Simulation summary

(100) Ba2Bi2Mg surface (No. 36), 9.9 Å film / HSEsol / ionization energy: 3.70 eV
CdZn2Se3, neutral Zn-on-Cd antisite in a sheet, 36-atom cell / HSE06 hybrid DFT / ionization energy: 6.63 eV
BeS2Zn, (010) thin film, about 7 Å thick ({110} on the underlying cubic axes), with Te for the outermost S / PBEsol+D3(BJ) / ionization energy: 5.18 eV
(001) CaCuO2 surface (No. 63), 7.7 Å film / HSE06 hybrid DFT / ionization energy: 4.68 eV
(101) scheelite-type NaO4Re surface, 9.8 Å film / HSE06@PBE / ionization energy: 8.24 eV
(11-20) Al2InPSb2 surface (No. 156), 6.4 Å film / HSE06 hybrid DFT / ionization energy: 5.39 eV
AlPS4 (No. 12), isolated sheet, 2 layers / BLYP+D3 / ionization energy: 5.60 eV
(11-20) CrNaSe2 surface (No. 160), 9.3 Å film / r2SCAN+rVV10 / ionization energy: 4.52 eV